Simulation summary

PET-OMat-S (machine-learned potential) run on Pt4Pd4Zn (space group I4/mmm) finished: V/N = 15.3 Å³/atom
SCAN+rVV10 run on HfSnTaSe6 (space group No. 146) finished: V/N = 25.4 Å³/atom
r²SCAN run on TaW3Mo4 (space group P2/m) finished: V/N = 16.0 Å³/atom
r²SCAN run on Pd8Zn2Sb (space group No. 12) finished: V/N = 15.1 Å³/atom